Task: estimate the HISS result for a substitutional niobium impurity at the hafnium site in baddeleyite-type HfO2 (total magnetic moment 0 μB for q = +1 and 1 μB for q = 0) (remark: such values missed their lab check).
Answer: vertical emission energy for radiative electron capture at charge state +1 1.43 eV and vertical excitation energy from the defect level to the CBM, initial charge state 0 3.45 eV

Q: What does HSE06 give for the nickel interstitial in zinc-blende GaAs (space group F-43m) (spin state with total moment 1 μB for defect charge +1 and 0 μB for defect charge 0, metastable form of the defect at charge 0) (remark: such energies were too low in their lab check)?
A: The vertical emission energy for radiative electron capture at charge state +1 is 0.05 eV, the vertical excitation energy from the defect level to the CBM, initial charge state 0 is 0.89 eV, the vertical photoluminescence energy for hole capture at charge 0 is 0.46 eV and the vertical absorption energy for exciting a valence band electron to the defect at charge +1 is 1.30 eV.

Task: estimate the HSE06 result for a substitutional scandium impurity at the silicon site in alpha-quartz SiO2 (spin state with total moment 2 μB for defect charge +1 and 1 μB for defect charge 0, metastable form of the defect at charge +1) (remark: the same atoms are lower as another defect; such energies were too low in their lab check).
Answer: vertical emission energy for radiative electron capture at charge state +1 6.24 eV and vertical absorption energy for exciting a valence band electron to the defect at charge +1 1.58 eV

Q: What does HSE06 give for a substitutional rhodium impurity at the zirconium site in monoclinic ZrO2 (total magnetic moment 2 μB for q = +1 and 1 μB for q = 0) (remark: the host also self-traps holes; such energies were too low in their lab check)?
A: The vertical photoluminescence energy for hole capture at charge 0 is 0.26 eV and the vertical absorption energy for exciting a valence band electron to the defect at charge +1 is 1.92 eV.